First-principles data

Within G0W0@ωB97X-D3(BJ)//ωB97X-D3(BJ), gaseous GaF3(C2H4) (name: (ethylene)trifluorogallium) (remark: not checked against measurements) is found to have a binding energy of occupied level 2 (counted from the highest, with levels of like energy grouped) of 14.2 eV, a binding energy of occupied level 3 (counted from the highest, with levels of like energy grouped) of 14.2 eV, a binding energy of occupied level 4 (counted from the highest, with levels of like energy grouped) of 14.9 eV, a binding energy of occupied level 5 (counted from the highest, with levels of like energy grouped) of 15.1 eV, a binding energy of occupied level 6 (counted from the highest, with levels of like energy grouped) of 15.4 eV and a binding energy of occupied level 7 (counted from the highest, with levels of like energy grouped) of 16.7 eV.